Computed values

crystal, space group, case, theory, remark, activation energy of diffusion at a fixed vacancy concentration [eV]
Mo3Si, Pm-3n, "Cd migration by the vacancy mechanism, on Mo's site, paired with a vacancy of Mo", PBEsol on r²SCAN geometries, the same calculation in r2SCAN missed its lab check; an upper bound, 1.93
MoSi2, I4/mmm, "La migration by the vacancy mechanism, on Si's site, paired with a vacancy of Si", r2SCAN, this method missed its lab check; may not be converged with the cell's size, -0.51
AlNTi2, P63/mmc, "vacancy-assisted manganese migration, substitutional on the Al site, paired with V_Al", optB86b-vdW on r²SCAN geometries, the same calculation in r2SCAN missed its lab check, 0.79
V2AlC (vanadium aluminum carbide), P63/mmc, "vacancy-assisted rhodium migration, substitutional on the Al site, paired with V_Al", PBEsol on r²SCAN geometries, the same calculation in r2SCAN missed its lab check, 1.09
Nb2N (diniobium nitride), P-31m, "vacancy-assisted beryllium migration, substitutional on the Nb site, paired with V_Nb", r2SCAN, this method missed its lab check, 2.33
WC (tungsten carbide), P-6m2, "vacancy-assisted iron migration, substitutional on the C site, paired with V_C", RPBE on r²SCAN geometries, the same calculation in r2SCAN missed its lab check; an upper bound; a lower path may be missing, 1.64
NbB2 (niobium diboride), P6/mmm, "vacancy-assisted palladium migration, substitutional on the Nb site, paired with V_Nb", r2SCAN, this method missed its lab check; the ideal crystal is unstable in this method; an upper bound, 4.80
NiAl (nickel monoaluminide), Pm-3m, "vacancy-assisted vanadium migration, substitutional on the Ni site, paired with V_Ni", RPBE on r²SCAN geometries, the same calculation in r2SCAN missed its lab check; an upper bound, 2.38
Ta2C, P-3m1, "Fe migration by the vacancy mechanism, on Ta's site, paired with a vacancy of Ta", r2SCAN, this method missed its lab check, 2.63
HfB2 (hafnium diboride), P6/mmm, "vacancy-assisted magnesium migration, substitutional on the Hf site, paired with V_Hf", optB86b-vdW on r²SCAN geometries, the same calculation in r2SCAN missed its lab check; may not be converged with the cell's size, 6.03
WSi2 (tungsten disilicide), I4/mmm, "vacancy-assisted osmium migration, substitutional on the W site, paired with V_W", r2SCAN, this method missed its lab check; may not be converged with the cell's size; an upper bound, 6.76
TiSi2 (titanium disilicide), Cmcm, "vacancy-assisted ruthenium migration, replacing titanium, paired with a titanium vacancy, with a < c < b", optB86b-vdW on r²SCAN geometries, the same calculation in r2SCAN missed its lab check; an upper bound, 4.07
Ta2AlC, P63/mmc, "Nb migration by the vacancy mechanism, on Al's site, paired with a vacancy of Al", PBEsol on r²SCAN geometries, the same calculation in r2SCAN missed its lab check, 1.28
RhSi (rhodium silicide), Pnma, "vacancy-assisted iron migration, substitutional on the Rh site, paired with a Rh vacancy, b < a < c setting", RPBE on r²SCAN geometries, the same calculation in r2SCAN missed its lab check; an upper bound, 2.31
NbN (niobium nitride), P-6m2, "vacancy-assisted silver migration, substitutional on the Nb site, paired with V_Nb", RPBE on r²SCAN geometries, the same calculation in r2SCAN missed its lab check, 2.11
NbC (niobium carbide), Fm-3m, "vacancy-assisted lanthanum migration, substitutional on the Nb site, paired with V_Nb", RPBE on r²SCAN geometries, the same calculation in r2SCAN missed its lab check; the ideal crystal is unstable in this method; may not be converged with the cell's size; an upper bound, 3.53